First-principles data

Within transition-state theory with Eckart tunneling on ωB97M-V//ωB97X-D3(BJ) (ωB97X-V for some structures), the gas-phase reaction MoOF4 + HOSiH2OSiH2OH → Mo(OSiH2OSiH2OH)(OH)F4 (second reactant: a molecular model of a pair of neighbouring silanols; surface modeled: silica) (remark: not checked against measurements; a proton relay through the neighboring OH wasn't searched, and can be far lower) is found to have a decadic logarithm of the fraction of reactive collisions in the infinite-pressure limit at 100 °C of -17.6, a decadic logarithm of the fraction of reactive collisions in the infinite-pressure limit at 200 °C of -15.3, a decadic logarithm of the fraction of reactive collisions in the infinite-pressure limit at 300 °C of -13.7 and a decadic logarithm of the fraction of reactive collisions in the infinite-pressure limit at 400 °C of -12.6.
Within r²SCAN ΔSCF on r²SCAN+rVV10 geometries, a surface Co atom (bonded to H and 7 Si; 0.6 Å below the adsorbate-free surface's top heavy atom) beside reacted SiH2(NHtBu)2 (split into C8H21N2Si (on Co and Si) and H (on Co and Si)) on bare CoSi2(111), ending in a Si-Co-Si trilayer (coverage 0.91 per nm²) (remark: its lab check passed, but had no case like this; other products may be lower) is found to have a Co 2p3/2 binding energy shift relative to the substrate peak of -0.05 eV, a Co 2p3/2 XPS shift due to initial-state effects, measured from the substrate's own peak of 0.08 eV and a relaxation contribution to the Co 2p3/2 chemical shift with respect to the substrate peak of -0.13 eV.
Within LAK on r²SCAN geometries, an O atom (bonded to 3 Ga; 3.71 Å from the defect) at interstitial H (charge -1; as a hydroxyl; nearest metals Ga at 2.4 Å, Ga at 2.4 Å, Zn at 2.9 Å, Ga at 2.9 Å and Ga at 3.3 Å) in Ga-Zn-O in the amorphous phase (Ga:Zn at. ratio 5:1) (remark: such values missed their lab check; a learned potential made the glass; metals trap two of the electrons, and in HSE06 such forms are almost never as stable as charge +1) is found to have a ¹⁷O quadrupolar coupling constant C_Q of 4.53 MHz.
Within r2SCAN meta-GGA, Be-doped polar orthorhombic Hf₀.₅Zr₀.₅O₂ (Pca2₁) with Be on 3.12% of cation sites and charge-compensating vacancies on 1.56% of O sites ((111) film at +2% biaxial strain, one quasi-random Zr16Hf15BeO63 cell) (remark: not checked against measurements) is found to have an average clamped static dielectric constant of 27.0, a film k value (static, out-of-plane, fixed strain) of 27.5, an average high-frequency dielectric constant ε∞ of 4.77, an εa at fixed strain (static, long axis) of 21.3, an ε22(0), electronic plus ionic, at fixed strain of 29.6 and a clamped static relative permittivity along the polar axis c of 30.0.
Hf₂Ge (I4/mcm) (r2SCAN structure) was studied in r²SCAN+SOC, where its vF (Fermi-surface average) equals 5.55 ×10⁵ m/s.
Within LAK, Ga₂PdY (Cmcm) (r2SCAN structure, axes a < c < b) is found to have a ρ₀λ product along a (constant mean free path approximation) of 14.2 ×10⁻¹⁶ Ω m², a (ρ₀λ)_b, constant mean free path of 17.6 ×10⁻¹⁶ Ω m², a product of bulk resistivity and electron mean free path for current along c, with constant mean free path of 16.1 ×10⁻¹⁶ Ω m² and a resistivity times electron mean free path (same λ for all states, from the directional mean of the conductivity) of 15.8 ×10⁻¹⁶ Ω m².
Within r²SCAN+rVV10, cubic zinc-blende GaN with 6.25% of the cations substituted by Zn and 2.08% by Mo (stress-free, one quasi-random Ga44Zn3MoN48 cell) (remark: not checked against measurements) is found to have a relative energy (wurtzite phase = 0) of 2.7 meV per formula unit.
Within RPBE, the Σ33(714)[11-2] STGB in an fcc aluminum bicrystal (remark: the same calculation in r2SCAN missed its lab check) is found to have a specific grain boundary energy of 0.501 J m⁻².
Ir(111) with adsorbed Ir(PF₃) was studied in RPBE//rev-vdW-DF2 (remark: the same calculation in rev-vdW-DF2 missed its lab check), where its ΔEf [Ir(s), HF(g), PH₃(g), H₂(g) reference] equals -0.84 eV.
Within LC-ωPBE-D3(BJ)/SMD//B3LYP-D4 with no outer waters, the aqueous conversion of [InCl3(OH)(H2O)2]⁻ (distorted octahedral, singlet) to [InCl3(OH)(H2O)]⁻ (trigonal bipyramidal, singlet) (balanced by liquid water) (remark: not checked against measurements) is found to have a standard ΔG at 25 °C of -15.5 kJ/mol.
gas-phase negative ion formation via e⁻ + GeH₂Br₂ → GeH₂Br⁻ + Br was studied in B2GP-PLYP-D3(BJ)//ωB97X-D3(BJ) (remark: not checked against measurements), where its 0 K thermochemical threshold energy equals 1.10 eV.
the gas-phase ion-pair formation e⁻ + AlMe3(PMe3) → AlMe3⁻ + PMe3⁺ + e⁻ was studied in r²SCAN-D4//ωB97X-D3(BJ) (remark: not checked against measurements), where its 0 K thermochemical threshold energy equals 8.42 eV.
Within r²SCAN on r²SCAN+rVV10 geometries, the reaction Si-O + CH3OH → Si-OCH3 + H-O of one molecule with one Si-O bond in SiO₂ (amorphous) (at one 1.64 Å bond picked for a low transition state, with the attacked Si bonded to 4 O, and the leaving O to 2 Si at an angle of 128° to the bond) (remark: barely checked against measurements; a learned potential made the glass; probably about 0.2 eV too low, to judge by coupled cluster on molecules) is found to have a transition-state energy relative to the gas-phase molecule and pristine glass of 0.52 eV and an Ea (from the molecule's lowest state next to the bond) of 0.50 eV.
the gas-phase reaction SiCl(CH3)3 + SiF(OH)(OSiH3)2 → Si(CH3)3(OSiF(OSiH3)2) + HCl (second reactant: a molecular model of a silanol beside a fluoride; surface modeled: silica) was studied in ωB97M-V//ωB97X-D3(BJ), where its Eckart tunneling coefficient of the highest-lying transition state at 100 °C equals 1, its Eckart tunneling coefficient of the highest-lying transition state at 200 °C equals 1, its Eckart tunneling coefficient of the highest-lying transition state at 300 °C equals 1 and its Eckart tunneling coefficient of the highest-lying transition state at 400 °C equals 1.
An H on metal at an O vacancy holding two H (charge +2) in amorphous In2O3 was studied in r2SCAN meta-GGA (remark: such values missed their lab check, which had only other elements; a learned potential made the glass), where its mean abs(C_Q) for ²H over 4 sites equals 0.045 MHz, its min. absolute ²H QCC (C_Q, 4 sites) equals 0.033 MHz, its highest absolute value of C_Q(²H) across 4 sites equals 0.052 MHz and its SD (1σ) of abs(C_Q) for ²H over 4 sites equals 0.009 MHz.
Within ωB97M-V//ωB97X-D3(BJ), gaseous GeH3 (name: germyl radical) is found to have a contribution of germanium 4p atomic orbitals to the molecular orbital holding the excess electron in the relaxed anion of 70 %, a contribution of germanium 4s atomic orbitals to the molecular orbital holding the excess electron in the relaxed anion of 18 %, a contribution of hydrogen 1s atomic orbitals to the molecular orbital holding the excess electron in the relaxed anion of 12 % and a √⟨r²⟩ of the excess-electron orbital at the anion's equilibrium structure of 1.8 Å.